[HSE06-D3(BJ)//r2SCAN+rVV10 with a ωB97M-V cluster correction] hydrogen-terminated silicon (111) with one Si-H bond per top-layer atom, etch step (*Si)3Si• + CH3Cl(g) → (*Si)3SiCl + CH3(g) (the dangling bond taking Cl from CH3Cl), cell area 1.15 nm² (remark: not checked against measurements): binding energy of the reactant to the surface (negative if bound) = -0.23 eV, reaction energy ΔEr (free reactants → free products) = -0.59 eV, reaction energy ΔEr (free reactants to adsorbed products, desorption excluded) = -0.63 eV, desorption energy of the gas-phase product = 0.04 eV
[rev-vdW-DF2//r2SCAN+rVV10] α-cristobalite SiO2(101) with 4.9 single silanols per nm², etch step (*O)3SiF + COF2(g) → (*O)2SiF2 + *OCOF (COF2 breaking the Si-O back bond), 1.63 nm² cell (remark: not checked against measurements): binding energy of the reactant to the surface (negative if bound) = -0.41 eV, E_rxn (product minus isolated reactants) = 0.19 eV, net energy change from non-interacting reactants to product at the preferred site among those tested = -0.01 eV